reactant complex of the gas-phase protolysis Hf(N(CH3)2)3Cp + HCOOH → Hf(N(CH3)2)3(HCOO) + CpH, multiplicity: singlet; ωB97X-D3(BJ); distance between the H and C atoms that become bonded in the reaction 2.96 Å; MBO of the H–C bond that forms in the reaction 0.00
ZrO2(-111) (monoclinic phase, bare surface), reaction Zr* + 2 GaCl3(g) → [2 Ga in Zr's place, with 2 Cl adsorbed]* + ZrCl4(g) at a top Zr atom (originally bonded to 6 O), 1.33 nm² surface cell; r²SCAN+rVV10 (remark: not checked against measurements); reaction energy of the conversion -0.96 eV
a-SiO2 with OH coverage of 4.1 nm⁻², Nb atom (in Cl3Nb; bonded to 3 Cl, and to 2 O of the surface) of the adsorbed product of the step O-H* + O-NbCl4* → (O)2NbCl3* + HCl (earlier: NbCl5 binds at O-H and loses Cl as HCl), surface concentration Γ = 0.69 nm⁻²; r²SCAN on r²SCAN+rVV10 geometries (remark: one small patch, and a learned potential made the glass; the surface is metastable, as it has a lower form; the product may have lower forms); ground-state Bader charge of Nb 2.60 e
slab model of the monoclinic ZrO2 (-111) surface (P21/c, free-standing, 6 cation layers), Y-doped in the first subsurface cation layer, 2 Y on Zr sites and 1 oxygen vacancy per 44 Å², unpassivated; LDA on r²SCAN+rVV10 geometries (remark: not checked against measurements; includes a move of the O vacancy to the surface); dissolution energy of bixbyite Y2O3 with displaced host cations forming monoclinic ZrO2 0.037 eV per Y; change in E_vac(dopant side) − E_vac(far side) due to doping -0.37 eV
B-tantalum(V) oxide (space group C2/c, monoclinic), Bi_Ta defect; DFT-r2SCAN (remark: this charge state isn't settled); nearest-neighbour Bi–O distance, charge state +2 2.00 Å; Δr(Bi) from the lattice site, q = +2 0.27 Å
CHC(O)O* dissociation to CHCO* + O* at the (100) surface of iridium; harmonic transition-state theory on rev-vdW-DF2 (remark: this method missed its lab check on barriers; no saddle was found on the path); log10 k_fwd (s⁻¹) at 200 °C 8.6; log10 k_fwd (s⁻¹) at 300 °C 9.7; log10 k_fwd (s⁻¹) at 400 °C 10.5; 300 °C reverse rate constant per site at unit coverages, log10(k/s⁻¹) 9.3
adsorbed CNH on Al-terminated NiAl(100); rev-vdW-DF2 (remark: this method missed its lab check); energy of formation from CH4(g), NH3(g) and H2(g) 0.88 eV
Ni2Al3 (space group P-3m1), neutral Al vacancy, rich limits set by the pure elements or spontaneous vacancies, ignoring other compounds; DFT-r2SCAN (remark: not checked against measurements); E_f (Ni-rich) 2.15 eV; E_f (Al-rich) 3.22 eV
In-vacancy defect near the Al2O3–In0.5Ga0.5As(001) (cation-terminated) interface, 9.3 Å into the In0.5Ga0.5As from interface 2, the lower cation-terminated (001) face of In0.5Ga0.5As against Al2O3, at a site bonded to 4 As; DFT-HSE06 (remark: one site in one model; a metastable level; the defect moves or rebonds away from this site; not converged with the cell's size; this method missed its lab check; includes rebonding); vertical charge transition level above the In0.5Ga0.5As VBM (charge 0 → -1) 0.84 eV; reorganisation energy released in charge state -1 after vertical charge transition from 0 0.60 eV; ΔQ (0/-1) 22.1 amu^½ Å
wurtzite zinc(II) oxide (space group P6_3mc, hexagonal), S_O–N_O pair, charge +2, spin 1/2, about C1 symmetry, nucleus: O with 4 Zn at 1.96 to 1.99 Å, 3.05 Å from the atom with the most spin; r²SCAN on HSE06 geometries (remark: in a test radical the isotropic part was over 25% off the all-electron value); isotropic hyperfine parameter a for ¹⁷O -8.62 MHz; anisotropic part b of the ¹⁷O hyperfine interaction (A∥ = a_iso + 2b) -5.29 MHz
amorphous In-Zn mixed oxide with a molar In-to-Zn ratio of 1:2, Zn atom (bonded to 4 O; 2.92 Å from the defect) at an O vacancy (charge 0; the missing O was bonded to 2 In and 2 Zn; nearest metals In at 1.5 Å, Zn at 1.9 Å, Zn at 2.4 Å, In at 2.5 Å and Zn at 2.9 Å); HSE06 on r²SCAN geometries (remark: such values missed their lab check; a learned potential made the glass; includes a lasting rearrangement of the glass); nuclear quadrupole coupling constant C_Q of ⁶⁷Zn 21.0 MHz
orthorhombic antipolar Hf0.25Zr0.75O2 (space group No. 61, Pbca) containing titanium on 3.12% of its cation sites, zero stress, one Zr24Hf7TiO64 special quasirandom structure (SQS); DFT-r2SCAN (remark: not checked against measurements); ΔE relative to the polar Pca2_1 phase -9.2 meV per formula unit